Rh5AgSn2(102) surface (I41/amd); PET-MAD; MLIP molecular adsorption energy of H2O (MLIP-relaxed structures) -0.40 eV